Task: estimate the PET-OMAD-S (machine-learned potential) result for Al₃Ga₂In₂P₇ (I4̄m2).
Answer: E_form -0.40 eV/atom

Task: estimate the PBEsol result for GaAl₅N₆ (P31m) (uniaxially strained by -3% along [0001]).
Answer: elastic strain energy 9.468 meV atom⁻¹ and applied uniaxial stress (σ > 0 for tension) -9.079 GPa

Task: estimate the PBE result for 4H-zinc sulphide (starting from P63mc structure 2).
Answer: calculated direct band gap 2.045 eV
In the lab, it shows a band gap of 3.85 eV (4H).

Task: estimate the LDA result for Ge₂Ga₂Te₅ (P3̄m1) (+2% biaxial strain in (0001), no Poisson relaxation).
Answer: half-trace of the in-plane stress tensor (compression negative) 2.137 GPa

Task: estimate the PBE result for MgCaOS (R3m) (remark: doubtful: the cell's symmetry or starting geometry may have kept it from a lower structure).
Answer: calculated band gap E_g 2.24 eV

Task: estimate the PW91 result for In₅Sb₄Bi (R3m).
Answer: calculated band gap E_g 0.00 eV

Task: estimate the SevenNet-l3i5 (machine-learned potential) result for CoAgCu2 (R3m).
Answer: c44 31.50 GPa, isotropic Poisson ratio (VRH) 0.362, polycrystalline longitudinal sound velocity 4.611 km/s, polycrystalline shear wave velocity 2.144 km/s and Debye temperature from elastic constants 302.9 K

Q: What does PBEsol give for PdCo₆ (P3̄m1) ((0001) biaxial strain, ε = +0.75%)?
A: The largest on-site spin moment is 1.727 μ_B, the elastic strain energy is 1.822 meV atom⁻¹ and the half-trace of the in-plane stress tensor (compression negative) is 3.429 GPa.

Task: estimate the PBE+D3(BJ) result for GaSbBr (P3̄m1) (cell parameters taken from GaSbI).
Answer: D(E) averaged from about 0.2 eV below to about 0.2 eV above E_F 0.451 states/eV per atom

Q: What does rev-vdW-DF2 give for MoVTe2Se2 (P3m1) (+0.5% biaxial strain in the (0001) plane)?
A: The a is 3.452 Å, the c lattice constant is 13.24 Å, the ρ_calc is 6.803 g cm⁻³, the mean nearest-neighbour distance is 2.589 Å, the shortest center-to-vertex distance in the Mo coordination polyhedron is 2.560 Å and the maximum first-shell bond length around molybdenum is 2.728 Å.

Q: What does PET-MAD-S 1.6 (machine-learned potential) give for AlIn₂Sb₃ (P3m1) (remark: without LO-TO splitting)?
A: The highest-frequency Γ mode without LO–TO splitting is 315 1/cm.

Q: What does r2SCAN give for MoW₂HfN₄ (P3̄m1) ((101̄0) biaxial strain, ε = +3%)?
A: The V/N is 10.9 Å^3/atom.

Task: estimate the revTPSS result for AlCdCaSi₂ (P3m1).
Answer: D(E) averaged from about 0.2 eV below to about 0.2 eV above E_F 0.379 states/eV per atom

Task: estimate the PBEsol result for Ni8CO (P4/mmm) (spins ferromagnetic).
Answer: E_form 0.05 eV/atom

Q: What does PBEsol give for Li3OCl (Pm-3m) (+0.75% biaxial strain in the (111) plane) (remark: without LO-TO splitting)?
A: The highest-frequency Γ mode without LO–TO splitting is 555 1/cm.

Task: estimate the PBEsol result for BaSrTi₂O₆ (BST50) (P4/mmm).
Answer: E_form -3.21 eV/atom